Simulation summary

Within hybrid DFT (HSE06), monoclinic Ga7P2As3Sb2 (Cm, No. 8) (under an applied pressure of 0.5 GPa) is found to have a strong-absorption onset (α = 10 μm⁻¹) of 2.435 eV, a reflectivity at 589 nm of 34.63 %, a refractive index at a wavelength of 589 nm of 3.845, a 589 nm extinction coefficient of 0.237, a refractive index at a wavelength of 193 nm of 1.491 and a 193 nm extinction coefficient of 2.854.

Within GW (G0W0 from PBEsol), tetragonal ordered MgTiIrIn0.5Al0.5 (P-4m2, No. 115) (biaxially strained by +1% in the (001) plane) is found to have a strong-absorption onset (α = 10 μm⁻¹) of 1.695 eV, a reflectivity at 589 nm of 56.73 %, a refractive index at a wavelength of 589 nm of 6.176, a 589 nm extinction coefficient of 2.365, a refractive index at a wavelength of 193 nm of 1.499 and a 193 nm extinction coefficient of 2.380.

Within SOGGA11, tetragonal Ca5Bi2O2 (P4/mmm, No. 123) (biaxially strained by +3.6% in the (001) plane) is found to have a strong-absorption onset (α = 10 μm⁻¹) of 1.806 eV, a reflectivity at 589 nm of 32.44 %, a refractive index at a wavelength of 589 nm of 3.388, a 589 nm extinction coefficient of 0.897, a refractive index at a wavelength of 193 nm of 0.951 and a 193 nm extinction coefficient of 1.509.

CsSnBr3 (P4/mbm) was studied in TASK, where its strong-absorption onset (α = 10 μm⁻¹) equals 2.751 eV, its reflectivity at 589 nm equals 16.94 %, its refractive index at a wavelength of 589 nm equals 2.368, its 589 nm extinction coefficient equals 0.247, its refractive index at a wavelength of 193 nm equals 1.258 and its 193 nm extinction coefficient equals 0.685.

PoBiBr (P3m1) (+3% uniaxial strain along [11-20]) was studied in PBE0, where its strong-absorption onset (α = 10 μm⁻¹) equals 2.459 eV, its reflectivity at 589 nm equals 34.34 %, its refractive index at a wavelength of 589 nm equals 3.826, its 589 nm extinction coefficient equals 0.135, its refractive index at a wavelength of 193 nm equals 0.537 and its 193 nm extinction coefficient equals 1.949.

tetragonal Sr2MnNbO6 (I4/m, No. 87) was studied in DFT (r2SCAN), where its strong-absorption onset (α = 10 μm⁻¹) equals 3.569 eV, its reflectivity at 589 nm equals 16.74 %, its refractive index at a wavelength of 589 nm equals 2.382, its 589 nm extinction coefficient equals 0.073, its refractive index at a wavelength of 193 nm equals 1.457 and its 193 nm extinction coefficient equals 1.061.

Within hybrid DFT (HSE06), tetragonal BeCaO2 (I-42d, No. 122) (biaxially strained by +0.5% in the (001) plane) is found to have a strong-absorption onset (α = 10 μm⁻¹) of 7.430 eV, a reflectivity at 589 nm of 7.836 %, a refractive index at a wavelength of 589 nm of 1.778, a 589 nm extinction coefficient of 0.000, a refractive index at a wavelength of 193 nm of 2.069 and a 193 nm extinction coefficient of 0.000.

monoclinic HfZrSnS3Se3 (Cm, No. 8) was studied in PBE0, where its strong-absorption onset (α = 10 μm⁻¹) equals 2.657 eV, its reflectivity at 589 nm equals 27.67 %, its refractive index at a wavelength of 589 nm equals 3.219, its refractive index at a wavelength of 193 nm equals 2.870 and its 193 nm extinction coefficient equals 1.529.

orthorhombic Ba3CdO4 (Amm2, No. 38) was studied in hybrid DFT (HSE06), where its strong-absorption onset (α = 10 μm⁻¹) equals 3.547 eV, its reflectivity at 589 nm equals 12.37 %, its refractive index at a wavelength of 589 nm equals 2.085, its 589 nm extinction coefficient equals 0.021, its refractive index at a wavelength of 193 nm equals 2.073 and its 193 nm extinction coefficient equals 0.295.

Within MGGAC, orthorhombic ordered Cs2GeCl2I0.5Br1.5 (Amm2, No. 38) (remark: doubtful: the k-mesh, or the interpolation on it, may be too coarse) is found to have a strong-absorption onset (α = 10 μm⁻¹) of 2.385 eV, a reflectivity at 589 nm of 14.68 %, a refractive index at a wavelength of 589 nm of 2.242 and a 589 nm extinction coefficient of 0.018.

Within HSE06+D3(BJ), trigonal HfSn2S4Se2 (P-3m1, No. 164) is found to have a strong-absorption onset (α = 10 μm⁻¹) of 2.761 eV, a reflectivity at 589 nm of 26.67 %, a refractive index at a wavelength of 589 nm of 3.135, a 589 nm extinction coefficient of 0.048, a refractive index at a wavelength of 193 nm of 2.719 and a 193 nm extinction coefficient of 1.986.

monoclinic Li8TeSe3O16 (P2, No. 3) was studied in hybrid DFT (HSE06), where its strong-absorption onset (α = 10 μm⁻¹) equals 5.050 eV, its reflectivity at 589 nm equals 8.027 %, its refractive index at a wavelength of 589 nm equals 1.791, its 589 nm extinction coefficient equals 0.000, its refractive index at a wavelength of 193 nm equals 1.863 and its 193 nm extinction coefficient equals 0.362.

monoclinic P4Se2S3 (C2/c, No. 15) was studied in r²SCAN+rVV10, where its strong-absorption onset (α = 10 μm⁻¹) equals 1.627 eV, its reflectivity at 589 nm equals 31.95 %, its refractive index at a wavelength of 589 nm equals 3.384, its refractive index at a wavelength of 193 nm equals 2.115 and its 193 nm extinction coefficient equals 1.533.

Within rSCAN, CaSn2Se3 (P-3m1) is found to have a strong-absorption onset (α = 10 μm⁻¹) of 1.861 eV, a reflectivity at 589 nm of 42.54 %, a refractive index at a wavelength of 589 nm of 4.583, a 589 nm extinction coefficient of 0.855, a refractive index at a wavelength of 193 nm of 1.000 and a 193 nm extinction coefficient of 1.760.

chalcopyrite MgSiP2 (I-42d) was studied in PBEsol+D3(BJ), where its strong-absorption onset (α = 10 μm⁻¹) equals 2.674 eV, its reflectivity at 589 nm equals 32.45 %, its refractive index at a wavelength of 589 nm equals 3.647, its 589 nm extinction coefficient equals 0.046, its refractive index at a wavelength of 193 nm equals 1.510 and its 193 nm extinction coefficient equals 2.612.

Within DFT (PBEsol), rhombohedral CsIBr6 (R-3, No. 148) is found to have a strong-absorption onset (α = 10 μm⁻¹) of 1.751 eV, a reflectivity at 589 nm of 41.67 %, a refractive index at a wavelength of 589 nm of 3.667 and a 589 nm extinction coefficient of 1.835.

rhombohedral LuAlB2O6 (R-3, No. 148) (biaxially strained by +2.4% in the (0001) plane) was studied in DFT (PBEsol), where its strong-absorption onset (α = 10 μm⁻¹) equals 6.006 eV, its reflectivity at 589 nm equals 9.810 %, its refractive index at a wavelength of 589 nm equals 1.912, its 589 nm extinction coefficient equals 0.000, its refractive index at a wavelength of 193 nm equals 2.586 and its 193 nm extinction coefficient equals 0.298.

Y3O4At (P4/mmm) was studied in DFT (PBEsol), where its strong-absorption onset (α = 10 μm⁻¹) equals 3.368 eV, its reflectivity at 589 nm equals 19.35 %, its refractive index at a wavelength of 589 nm equals 2.571, its 589 nm extinction coefficient equals 0.009, its refractive index at a wavelength of 193 nm equals 2.309 and its 193 nm extinction coefficient equals 1.689.

Within DFT (PBEsol), rhombohedral Bi6O8Te (R-3, No. 148) is found to have a strong-absorption onset (α = 10 μm⁻¹) of 2.199 eV, a reflectivity at 589 nm of 34.27 %, a refractive index at a wavelength of 589 nm of 3.809, a 589 nm extinction coefficient of 0.234, a refractive index at a wavelength of 193 nm of 1.595 and a 193 nm extinction coefficient of 1.654.

Experimentally, unstrained AgGaSe2 (chalcopyrite, I-42d) has a refractive index of 2.6 (mid-infrared). Within DFT (PBEsol), chalcopyrite silver gallium selenide (+2.25% shear deformation between [001] and [110]) is found to have a strong-absorption onset (α = 10 μm⁻¹) of 1.778 eV, a reflectivity at 589 nm of 35.13 %, a refractive index at a wavelength of 589 nm of 3.578, a 589 nm extinction coefficient of 1.052, a refractive index at a wavelength of 193 nm of 1.844 and a 193 nm extinction coefficient of 2.111.

Within DFT (PBEsol), MgGeF6 (P-31c) (on the lattice of MgTiF6) is found to have a strong-absorption onset (α = 10 μm⁻¹) of 6.490 eV, a reflectivity at 589 nm of 3.408 %, a refractive index at a wavelength of 589 nm of 1.453, a 589 nm extinction coefficient of 0.000, a refractive index at a wavelength of 193 nm of 1.657 and a 193 nm extinction coefficient of 0.147.

orthorhombic AlBiSe (Pnma, No. 62) (with the lattice vectors of AlBiTe) was studied in DFT (r2SCAN), where its strong-absorption onset (α = 10 μm⁻¹) equals 1.942 eV, its reflectivity at 589 nm equals 32.67 %, its refractive index at a wavelength of 589 nm equals 3.558, its refractive index at a wavelength of 193 nm equals 1.386 and its 193 nm extinction coefficient equals 1.809.

trigonal ordered Mg2Zn0.5Hg0.5As2 (P3m1, No. 156) (ε_[0001] = -1.5%, uniaxial) was studied in HSEsol, where its strong-absorption onset (α = 10 μm⁻¹) equals 1.877 eV, its reflectivity at 589 nm equals 41.10 %, its refractive index at a wavelength of 589 nm equals 4.366, its 589 nm extinction coefficient equals 0.926, its refractive index at a wavelength of 193 nm equals 1.258 and its 193 nm extinction coefficient equals 2.638.

Within DFT (r2SCAN), thortveitite-type Mg2As2O7 (C2/m) is found to have a strong-absorption onset (α = 10 μm⁻¹) of 5.465 eV, a reflectivity at 589 nm of 7.742 %, a refractive index at a wavelength of 589 nm of 1.771, a 589 nm extinction coefficient of 0.000, a refractive index at a wavelength of 193 nm of 1.985 and a 193 nm extinction coefficient of 0.413.

orthorhombic ordered CsMg0.5Zn0.5AgS2 (C222, No. 21) was studied in MGGAC, where its strong-absorption onset (α = 10 μm⁻¹) equals 3.933 eV, its reflectivity at 589 nm equals 13.48 %, its refractive index at a wavelength of 589 nm equals 2.161, its 589 nm extinction coefficient equals 0.000, its refractive index at a wavelength of 193 nm equals 1.774 and its 193 nm extinction coefficient equals 1.286.

tetragonal ordered Mg0.5Zn0.5S0.25Se0.75 (P-42_1m, No. 113) was studied in MS-B86bl, where its strong-absorption onset (α = 10 μm⁻¹) equals 3.555 eV, its reflectivity at 589 nm equals 18.31 %, its refractive index at a wavelength of 589 nm equals 2.496, its 589 nm extinction coefficient equals 0.000, its refractive index at a wavelength of 193 nm equals 2.198 and its 193 nm extinction coefficient equals 1.820.

cubic LiCu3ZrTe4 (P-43m, No. 215) (+3.6% shear deformation between [001] and [110]) was studied in r²SCAN-L, where its strong-absorption onset (α = 10 μm⁻¹) equals 2.104 eV, its reflectivity at 589 nm equals 37.36 %, its refractive index at a wavelength of 589 nm equals 4.088, its 589 nm extinction coefficient equals 0.467, its refractive index at a wavelength of 193 nm equals 2.040 and its 193 nm extinction coefficient equals 2.011.

Within DFT (PBEsol), Cu2ZnSiS4 (Pmn21) (+1.5% uniaxial strain along [001]) is found to have a strong-absorption onset (α = 10 μm⁻¹) of 2.800 eV, a reflectivity at 589 nm of 27.48 %, a refractive index at a wavelength of 589 nm of 3.199, a 589 nm extinction coefficient of 0.122, a refractive index at a wavelength of 193 nm of 2.403 and a 193 nm extinction coefficient of 1.915.

Within DFT (PBEsol), tetragonal Sc2VAsO8 (I-4, No. 82) is found to have a strong-absorption onset (α = 10 μm⁻¹) of 2.837 eV, a reflectivity at 589 nm of 20.55 %, a refractive index at a wavelength of 589 nm of 2.659, a 589 nm extinction coefficient of 0.000, a refractive index at a wavelength of 193 nm of 2.631 and a 193 nm extinction coefficient of 1.480.

In the lab, SiO2 (amorphous) shows a refractive index of 1.46 (infrared). Within rev-vdW-DF2, SiO2 (P-3m1) is found to have a strong-absorption onset (α = 10 μm⁻¹) of 7.451 eV, a reflectivity at 589 nm of 7.825 %, a refractive index at a wavelength of 589 nm of 1.777, a 589 nm extinction coefficient of 0.000, a refractive index at a wavelength of 193 nm of 2.009 and a 193 nm extinction coefficient of 0.029.

hexagonal Ca3P2 (calcium phosphide) (P6_3/mmc, No. 194) was studied in DSH, where its strong-absorption onset (α = 10 μm⁻¹) equals 3.365 eV, its reflectivity at 589 nm equals 18.12 %, its refractive index at a wavelength of 589 nm equals 2.482, its 589 nm extinction coefficient equals 0.000, its refractive index at a wavelength of 193 nm equals 1.911 and its 193 nm extinction coefficient equals 1.689.

Within hybrid DFT (HSE06), orthorhombic Zr2N2Te (Immm, No. 71) (biaxially strained by +1% in the (001) plane) is found to have a strong-absorption onset (α = 10 μm⁻¹) of 3.158 eV, a reflectivity at 589 nm of 25.77 %, a refractive index at a wavelength of 589 nm of 3.060, a 589 nm extinction coefficient of 0.068, a refractive index at a wavelength of 193 nm of 2.032 and a 193 nm extinction coefficient of 1.703.